With r²SCAN, we obtain for Ga replacing Pt in Fe₃PtNi₄ (I4/mmm) (site fraction 1/4) a near-Fermi-level density of states (DOS, window half-width ≈ 0.4 eV) of 0.616 states/eV per atom, a spin polarization near E_F of -55.14 %, a net spin magnetisation per cell of 48.14 μ_B and a largest local magnetic moment (spin contribution) of 3.105 μ_B. Calculations on ZrCuSi (001) (Pnma) (thickness t = 14.4 Å) with r2SCAN+SOC yield a calculated band-gap energy of 0.00 eV. Calculations on Sc₃Zn₄Si₂ (P6̄2m) with HSE yield a cell volume per atom of 16.7 Å^3/atom. With GGA-PBEsol, we obtain for Fe₅Si (010) (Cmmm) (thickness t = 17.7 Å) a near-Fermi-level density of states (DOS, window half-width ≈ 0.2 eV) of 0.917 states/eV per atom, a spin polarization near E_F of 15.50 % and a largest local magnetic moment (spin contribution) of 2.397 μ_B. Calculations on Si replacing In in Rb₂KInF₆ (I4/m) (site fraction 1/4) with r²SCAN yield a calculated max. energy gap near E_F of 6.248 eV and a calculated energy gap between occupied and unoccupied states of 0.000 eV. With r²SCAN, we obtain for P substituting for Se in Ba4SbSe2Br (I4/mmm) (1 in 8) a substitution energy E_sub of 2.97 eV. Calculations on BaInP (100) (Pnma) (thickness t = 7.6 Å) with HSE (remark: doubtful) yield a near-Fermi-level density of states (DOS, window half-width ≈ 0.2 eV) of 0.242 states/eV per atom. With GGA-PBEsol, we obtain for a neutral Li interstitial in LiRuF6 (P312) (24-atom cell, from the pure elements) a ΔE_f of -4.18 eV. With DD-r2SCANH, we obtain for Ta replacing W in hafnium tungstate (P3̄m1) (site fraction 1/6) a net spin magnetisation per cell of 1 μ_B and a largest local magnetic moment (spin contribution) of 0.771 μ_B. Calculations on Zr₂CoGe₂ (010) (C2/m) (thickness t = 5.9 Å) with HSE yield a calculated band-gap energy of 0.00 eV. Calculations on La₄CoBiSb (Amm2) with AM05 yield a cell volume per atom of 28.9 Å^3/atom. With GGA-PBEsol, we obtain for a neutral Ag-on-Cu antisite (next to 2 Ag, 6 Cu and 4 Pd) in Pd2AgCu5 (I4/mmm) (32-atom cell, from the pure elements) a ΔE_f of 0.32 eV. Calculations on silicon ditelluride (Ibam) with HSE06+D3 yield a calculated band-gap energy of 1.14 eV. Calculations on SrIrNiSb₂ (P4/nmm) with SevenNet-l3i5 (machine-learned potential) yield a cell volume per atom of 22.3 Å^3/atom. Calculations on TaAsO₅ (100) (P4/n) (thickness t = 6.6 Å) with r2SCAN+D3(BJ) yield an ionization energy of 8.51 eV. Calculations on Y substituting for Zr in ZrIr2In (P4/mmm) (1 in 8) with r²SCAN yield a near-Fermi-level density of states (DOS, window half-width ≈ 0.4 eV) of 0.334 states/eV per atom. With rVV10, we obtain for the neutral Ta self-interstitial in TaW₃S₃Se₅ (Cm) (24-site supercell) (remark: doubtful: the cells may differ in a second way, such as a distortion that only some of them made, so their differences needn't come from the stated change) a near-Fermi-level density of states (DOS, window half-width ≈ 0.4 eV) of 0.306 states/eV per atom. With DFT-LDA, we obtain for WCo (112̄0) (R3̄m) (thickness t = 8.0 Å) (remark: doubtful: it includes the strain energy of another functional's geometry) a surface energy γ of 2.84 J/m^2. With GGA-PBEsol, we obtain for MnPt₇Ge₂ (I4/mmm) a c13 of 192.5 GPa, a c33 of 235.6 GPa, a c44 of 75.35 GPa, a largest local magnetic moment (spin contribution) of 3.842 μ_B, a polycrystalline Poisson's ratio ν (Hill average) of 0.369 and a longitudinal sound speed in the polycrystalline material of 4.245 km/s. Calculations on the (100) surface of NbW4Mo2 (Fmm2) (7.9 Å film) with HSE (remark: doubtful: it includes the strain energy of another functional's geometry) yield a surface energy γ of 4.00 J/m^2. Calculations on a neutral missing Cd atom (next to 4 S and 2 Se) in Cd₃ZnS₂Se₂ (Amm2) (pure-element reservoirs, 32-atom supercell) with GGA-PBEsol yield a ΔE_f of 2.59 eV. With HSE, we obtain for the (010) surface of CrAu8Ag2 (P-1) (9.8 Å film) (remark: not the ground state) a magnetic moment per atom of 0.43 μB/atom. With BEEF-vdW, we obtain for Li replacing In in Pd₃In (Pm3̄m) (site fraction 1/8) (remark: doubtful: it includes the strain energy of another functional's geometry) a substitution energy E_sub of 0.83 eV. With GAM, we obtain for a neutral missing Cd atom in Ca₂CdSbBi (Cmc2₁) (pure-element reservoirs, 30-atom supercell) (remark: doubtful: it includes the strain energy of another functional's geometry) a ΔE_f of 0.40 eV.